crystal  symmetry  functional  result
orthorhombic Al2Rh5As  Pbam  r2SCAN  bulk resistivity times mean free path along the axis where the product is largest 22.1 ×10⁻¹⁶ Ω m²
monoclinic Ba4PI2Br  P2/m  r2SCAN+rVV10  bulk resistivity times mean free path along the axis where the product is largest 40.1 ×10⁻¹⁶ Ω m²
triclinic Al24Pt9Sc4  P-1  r2SCAN  bulk resistivity times mean free path along the axis where the product is largest 59.1 ×10⁻¹⁶ Ω m²
NiRhPt  Cmcm  r2SCAN  bulk resistivity times mean free path along the axis where the product is largest 9.08 ×10⁻¹⁶ Ω m²; spin polarisation of the current 17 %
tetragonal BiAuMg2  P4/mmm  r2SCAN  bulk resistivity times mean free path along the axis where the product is largest 12.3 ×10⁻¹⁶ Ω m²
orthorhombic InPd2La6  Immm  r2SCAN  bulk resistivity times mean free path along the axis where the product is largest 32.5 ×10⁻¹⁶ Ω m²
orthorhombic PdTe (palladium monotelluride)  Imm2  r2SCAN  bulk resistivity times mean free path along the axis where the product is largest 31.1 ×10⁻¹⁶ Ω m²
orthorhombic In4Cu3Ba8N5  Immm  r2SCAN+rVV10  bulk resistivity times mean free path along the axis where the product is largest 316 ×10⁻¹⁶ Ω m²
Ba4Ge2Bi5  P2/m  r2SCAN+rVV10  bulk resistivity times mean free path along the axis where the product is largest 44.5 ×10⁻¹⁶ Ω m²
orthorhombic AlZn4Cu  Fmmm  r2SCAN  bulk resistivity times mean free path along the axis where the product is largest 16.0 ×10⁻¹⁶ Ω m²
tetragonal ZnCoHf2  P4/mmm  r2SCAN  bulk resistivity times mean free path along the axis where the product is largest 19.7 ×10⁻¹⁶ Ω m²
BaPdCuGe2  I-4m2  r2SCAN  bulk resistivity times mean free path along the axis where the product is largest 19.2 ×10⁻¹⁶ Ω m²